Ru3Nb2Ti in P-3m1, (10-10) face, 11.4 Å thin film / GGA-PBEsol / WF 3.99 eV
In2Ga3As4Sb in I-4m2, (100) surface, 6.3 Å film / GGA-PBEsol (remark: doubtful) / WF 4.59 eV
Nb5Ru6Pt in Immm, (001) surface, 19.0 Å film / GGA-PBEsol / WF 4.61 eV
Ru6V5Mg in Immm, (001) face, 6.3 Å thin film / GGA-PBEsol / WF 4.98 eV
VOCl in Pmmn, free-standing 2D crystal, thickness 1 layer / rev-vdW-DF2 / WF 5.36 eV
WTa2B2, (100) slab, slab thickness of about 12 Å, surface indexed in the ordered cell / HSE12s / WF 4.24 eV
ZnYMg in P-62m, (10-10) face, 19.3 Å thin film / vdW-DF-cx / WF 2.43 eV
Al2MoTi3 in P-3m1, (10-10) face, 3.9 Å thin film / HSE06 hybrid DFT / WF 4.06 eV
CaAuIn in Pnma, (100) surface, 3.6 Å film / HSE12 / WF 2.87 eV
NiHf2Si2 in C2/m, (010) face, 5.8 Å thin film / HSEsol / WF 4.34 eV
Ti6CoSe2 in P-62m, (10-10) surface, 17.8 Å film / GGA-PBEsol / WF 3.73 eV
CoSnGe in F-43m, (110) face, 14.5 Å thin film / GGA-PBEsol / WF 4.58 eV
Al2GdSi2 in P-3m1, (11-20) face, 6.3 Å thin film / EV93 / WF 3.60 eV
ZrLaTe3 in C2/m, (110) face, 7.8 Å thin film / N12 / WF 4.20 eV
ZnCo2Sc2, (100) slab, thickness t ≈ 10 Å (ordered-cell indices), Mn substitution at the outermost Co sites / GGA-PBEsol / WF 3.95 eV
WRb2Br6 in Fm-3m, (111) face, 6.0 Å thin film / r2SCAN+SOC / WF 4.31 eV